compound	system	functional	remark	energy to split into adsorbed clusters of 2 and 2 atoms [eV]
4-atom Ti cluster on the bare AlN(101̄0) surface	most stable structure located, not reacted with the substrate	HSE06+D3(BJ)//r2SCAN+rVV10	the same calculation in r2SCAN+rVV10 missed its lab check; a much lower form may have been missed; the program warned about an electronic state; the flat form isn't level	1.70
a 4-atom Ir cluster on monolayer MoS2	lowest form found, unreacted with the surface	HSE06+D3(BJ)//r2SCAN+rVV10	the same calculation in r2SCAN+rVV10 missed its lab check; rests on an intact structure that is metastable against reacting with the surface	2.52
a 4-atom Co cluster on θ-TaN(0001), with a full layer of NH in the places of the next N	lowest form found, unreacted with the surface	DFT (PBEsol)	the same calculation in r2SCAN+rVV10 missed its lab check; rests on an intact structure that is metastable against reacting with the surface; an idealized termination	3.26